First-principles data

According to r2SCAN+SOC, MoV2N in C2/m has an energy of formation of -0.67 eV per atom. According to r2SCAN+rVV10, LiSr2AgO4 in P4/mmm (-3% uniaxial strain along [001]) has an energy relative to the unstrained cell of 6.566 meV/atom and a uniaxial stress, positive in tension of -5.197 GPa. At the rVV10 level, ordered AlI0.5Br0.5 in C2/m (remark: doubtful: the gap is so narrow that the bands may be inverted) shows a hole mass (harmonic mean over directions) of 0.263 m_e. According to PET-OMat-S (machine-learned potential), Ge3STe2 in Cm has an energy of formation of -0.12 eV per atom. According to WC, Co2NiRu5 intermetallic in I4/mmm has a net moment of 0.20 μB per atom. At the PBE0 level, KNaAg2C4N4 in P2/m (pressure: 2 GPa) shows a theoretical smallest direct gap of 5.030 eV. According to PBEsol+SOC, SrThCl6 in R-3 (remark: doubtful: it includes the strain energy of another functional's geometry) has an energy of formation of -2.27 eV per atom. According to vdW-DF-C09, Sc3In2GaN6 in P3m1 has a theoretical band gap of 1.31 eV.